Computed values

ordered Ba₀.₈Ca₀.₂Te (No. 166) by DFT-HSE06 → theoretical electronic band gap 2.20 eV
Fr₃(B₁₂H₁₂)Cl (No. 166) by DFT-r2SCAN → nearest-neighbour bond length d(B–H) 1.20 Å, nearest-neighbour bond length d(Fr–H) 3.15 Å, nearest-neighbour bond length d(H–Cl) 3.55 Å